Task: estimate the r2SCAN+rVV10 result for ordered Sn0.5Ge0.5Se2 in P-42c, No. 112.
Answer: electron mass (in the ab plane) 0.20 m_e and electron mass (along c) 0.19 m_e

Q: What does r2SCAN give for Rb2Li14Pb3O14 in Immm, No. 71?
A: The electron mass (along a) is 0.45 m_e, the electron mass (along b) is 0.70 m_e and the electron mass (along c) is 0.74 m_e.

Q: What does r2SCAN give for BaCaPdO3 in C2/m, No. 12?
A: The electron mass (along b) is 0.18 m_e, the electron mass (at 4° from a) is 7.8 m_e and the electron mass (at 4° from the normal to the ab plane) is 14 m_e.

Q: What does r2SCAN give for Rb3ReBr2F6 in C2/m, No. 12?
A: The electron mass (along c) is 3.7 m_e.

Q: What does r2SCAN+rVV10 give for BaAg2SiSe2S2 in C2?
A: The electron mass (at 2° from c) is 0.19 m_e, the electron mass (at 2° from the normal to the bc plane) is 0.26 m_e and the electron mass (along b) is 0.41 m_e.

Q: What does r2SCAN+U give for Cr3(PO4)2 in P-1?
A: The electron mass (at 22° from [1−10]) is 10 m_e, the electron mass (at 13° from a) is 15 m_e and the electron mass (at 15° from the normal to the ab plane) is 23 m_e.

Task: estimate the r2SCAN result for SrEu(CN2)I2 in Cm, No. 8.
Answer: electron mass (along b) 0.47 m_e, electron mass (at 14° from the normal to the ab plane) 1.0 m_e and electron mass (at 14° from a) 1.7 m_e

Q: What does r2SCAN+U+rVV10 give for Co2PoO3Cl2 in P2_1/m, No. 11?
A: The electron mass (at 21° from [101]) is 5.5 m_e, the electron mass (along b) is 5.5 m_e and the electron mass (at 4° from [10−1]) is 15 m_e.

Q: What does r2SCAN+U give for LiUGeO5 in C2/c, No. 15?
A: The electron mass (along c) is 2.3 m_e, the electron mass (along b) is 6.6 m_e and the electron mass (normal to the bc plane) is 17 m_e.

Task: estimate the r2SCAN result for CdTiO3 in Pmc2_1, No. 26.
Answer: electron mass (along a) 1.1 m_e, electron mass (along c) 1.4 m_e and electron mass (along b) 1.4 m_e

Task: estimate the r2SCAN result for KLaCdO3 in P2_1/m, No. 11.
Answer: electron mass (along b) 0.44 m_e, electron mass (at 7° from the normal to the bc plane) 0.50 m_e and electron mass (at 7° from c) 0.62 m_e

Task: estimate the r2SCAN+rVV10 result for CsRbNa2I4 in P2/m, No. 10.
Answer: electron mass (normal to the ab plane) 0.32 m_e, electron mass (along b) 0.34 m_e and electron mass (along a) 0.34 m_e

Q: What does r2SCAN give for Rb2TlHoF6 in I4/m, No. 87?
A: The electron mass (in the ab plane) is 1.8 m_e and the electron mass (along c) is 0.89 m_e.

Q: What does r2SCAN+rVV10 give for C8H8N2 in P2_12_12_1, No. 19?
A: The electron mass (along a) is 1.1 m_e, the electron mass (along c) is 3.6 m_e and the electron mass (along b) is 3.9 m_e.

Q: What does r2SCAN give for AmGeF7 in P2_1, No. 4?
A: The electron mass (along b) is 40 m_e.

Task: estimate the r2SCAN result for YAg2F5 in Pnma, No. 62.
Answer: electron mass (along b) 0.49 m_e, electron mass (along a) 0.52 m_e and electron mass (along c) 0.54 m_e

Q: What does r2SCAN give for CaZnAs in C2/m, No. 12?
A: The electron mass (at 6° from the normal to the bc plane) is 0.40 m_e, the electron mass (at 6° from c) is 0.56 m_e and the electron mass (along b) is 2.6 m_e.

Q: What does r2SCAN give for Na6MnS4 in P6_3mc, No. 186?
A: The electron mass (in the ab plane) is 0.37 m_e and the electron mass (along c) is 0.38 m_e.

Q: What does r2SCAN+rVV10 give for Rb2CePmS4 in P2/m?
A: The electron mass (along b) is 0.73 m_e, the electron mass (at 14° from a) is 0.76 m_e and the electron mass (at 14° from the normal to the ab plane) is 0.80 m_e.

Task: estimate the r2SCAN result for SrSeF6 in R-3m.
Answer: electron mass (in the ab plane) 3.1 m_e and electron mass (along c) 1.4 m_e

Task: estimate the r2SCAN+rVV10 result for LaAuTe2 in Pm, No. 6.
Answer: electron mass (along a) 0.33 m_e, electron mass (along b) 0.33 m_e and electron mass (normal to the ab plane) 7.8 m_e

Task: estimate the r2SCAN+rVV10 result for CsHICl in Pm.
Answer: electron mass (at 11° from the normal to the ab plane) 0.43 m_e, electron mass (along b) 0.45 m_e and electron mass (at 11° from a) 0.72 m_e

Q: What does r2SCAN+rVV10 give for C16H12NiO12 in P-1, No. 2?
A: The electron mass (at 20° from [1−10]) is 1.6 m_e and the electron mass (at 6° from [110]) is 2.9 m_e.

Task: estimate the r2SCAN+rVV10 result for C11H9Cl2NO6 in P-1.
Answer: electron mass (at 15° from [1−11]) 23 m_e and electron mass (at 22° from the normal to the bc plane) 29 m_e

Task: estimate the r2SCAN result for HfNbO4 in I41md.
Answer: electron mass (in the ab plane) 1.4 m_e and electron mass (along c) 2.9 m_e

Task: estimate the r2SCAN result for Ba5(AsO4)3S in P2_1/m, No. 11.
Answer: electron mass (along a) 3.1 m_e and electron mass (along b) 7.8 m_e

Q: What does r2SCAN+rVV10 give for CdIn2I2Cl2 in C2/m, No. 12?
A: The electron mass (along b) is 0.46 m_e, the electron mass (at 15° from a) is 0.83 m_e and the electron mass (at 15° from the normal to the ab plane) is 1.6 m_e.

Task: estimate the r2SCAN+rVV10 result for Cs2LiLuAs2 in Ibam, No. 72.
Answer: electron mass (along c) 0.39 m_e, electron mass (along a) 0.57 m_e and electron mass (along b) 1.1 m_e

Q: What does r2SCAN give for Ca2InOsO6 in P2_1/c, No. 14?
A: The electron mass (at 8° from the normal to the ab plane) is 1.2 m_e, the electron mass (along b) is 1.8 m_e and the electron mass (at 8° from a) is 1.8 m_e.

Task: estimate the r2SCAN+rVV10 result for Sn2PoSe6 in C2/m, No. 12.
Answer: electron mass (at 20° from the normal to the bc plane) 0.28 m_e, electron mass (along b) 0.47 m_e and electron mass (at 20° from c) 0.74 m_e

Q: What does r2SCAN+rVV10 give for KPI4 in C2, No. 5?
A: The electron mass (at 5° from a) is 1.2 m_e, the electron mass (along b) is 1.5 m_e and the electron mass (at 5° from the normal to the ab plane) is 6.9 m_e.

Task: estimate the r2SCAN+rVV10 result for C10H2I2O2S2 in P2_1/c, No. 14.
Answer: electron mass (at 3° from a) 1.6 m_e, electron mass (at 3° from the normal to the ab plane) 6.0 m_e and electron mass (along b) 28 m_e